Computed values

MnFeAlB2 (Cmcm) (double counting: fixed, kelvin: 300) was studied in PBEsol+DMFT at 300 K with a fixed double counting, paramagnetic, where its band gap of the paramagnetic state from DMFT equals 0.0 eV, its DMFT mass renormalization equals 2.8, its Sommerfeld coefficient γ per formula unit from DMFT equals 48.7 mJ/(mol K²), its largest screened local moment along one axis from paramagnetic DMFT equals 0.7 Bohr magnetons and its maximum DMFT instantaneous local moment √⟨m_z²⟩ equals 1.97 Bohr magnetons. Sr<sub>2</sub>MnNF<sub>5</sub> (C2/m, #12) was studied in r²SCAN+U, where its maximum local moment m<sub>max</sub> equals 2.80 Bohr magnetons, its magnetization equals 0.00 T and its energy of the lowest non-ferromagnetic order relative to the ferromagnetic state equals -251 meV per magnetic atom. Within r²SCAN+rVV10, MnTe2 (Pnnm) is found to have a maximum local moment m<sub>max</sub> of 4.28 Bohr magnetons, a magnetization of 0.00 T, a spin polarization ratio at the Fermi energy (absolute value) of 0.0 % and an energy of the lowest non-ferromagnetic order relative to the ferromagnetic state of -63.4 meV per magnetic atom. When MnTe2 (cubic, Pa-3) is measured, the ordered moment is 5 μB (for Mn, 4.2 K). La<sub>4</sub>Mg<sub>3</sub>FeNi<sub>16</sub> (P-43m, #215) was studied in r2SCAN, where its cell volume per atom equals 15 Å³ per atom. Within r²SCAN+rVV10, Hg<sub>3</sub>Au<sub>2</sub>S<sub>4</sub> (I222, #23) (NM calculation) is found to have a bulk modulus B of 38 GPa. Within r²SCAN+rVV10, NbI4F (I4/m) is found to have a cell volume per atom of 34 Å³ per atom. Within r2SCAN, Hf<sub>9</sub>Os<sub>3</sub>AlSi (P6<sub>3</sub>/mmc, #194) is found to have a formation energy per atom of -0.5 eV atom⁻¹. Within r2SCAN, NaCoH<sub>4</sub> (Cmcm, #63) is found to have a magnetic moment of 0.0 μB per atom.